Computed values

Formula; System; Theory; Remark; Result
Si(100)-(2×1), with one NH2 and one H on each dimer, and every NH2 on the same side of the row; "O atom (in CO2; bonded to C, and to Si of the surface) of reacted CO2 (inserted into a surface Si-Si bond), coverage 0.85 per nm²"; PBEsol ΔSCF on r2SCAN+rVV10 geometries; "not checked against measurements; other products may be lower"; core-level O 1s binding-energy shift (relative to O bonded to C in gaseous CO2) -5.15 eV
amorphous ternary oxide containing gallium and zinc in a mole ratio of 1 to 1; "O atom (neighbours Zn at 1.89 Å (which has 3 O), Zn at 1.91 Å (3 O), Zn at 1.95 Å (4 O), Zn at 2.13 Å (4 O); 2.73 Å from the defect) at an O vacancy (charge +2; the missing O was bonded to 1 Ga and 2 Zn; nearest metals Ga at 2.3 Å, Zn at 2.4 Å, Zn at 2.9 Å, Ga at 2.9 Å and Ga at 3.1 Å)"; HSE06 ΔSCF on r2SCAN geometries; "not checked against measurements; a learned potential made the glass; without the cell's charged background, about 0.2 eV higher per unit of positive charge"; core-level O 1s binding-energy shift (relative to its element's mean in the defect-free film) 0.09 eV